Calculations on RbNa3GeO3 (P21) with r2SCAN yield a crystallographic density D$_x$ of 2.91 g cm⁻³, a ΔE vs. competing phases of 91 meV/atom and a cohesive energy (E$_{coh}$) of 3.55 eV per atom.
With HSEsol, we obtain for K2LiAlP2 (P-4m2) a computed band gap of 1.76 eV.